Crystal	Method	Remark	F-H distance (broken bond, in the product) [Å]	F-H Mayer bond order (broken bond, in the product)	Ru-F distance (new bond in the product) [Å]	Ru-F Mayer bond order (new bond in the product)	Ru-H distance (new bond in the product) [Å]	Ru-H Mayer bond order (new bond in the product)
gas-phase oxidative addition Ru(C2H5)Cp(CO) + HF → RuH(C2H5)CpF(CO)	ωB97X-D3(BJ)	a species has a lower, rearranged form; the path may end in a higher isomer of the product	3.25	0.00	2.00	0.67	1.56	0.77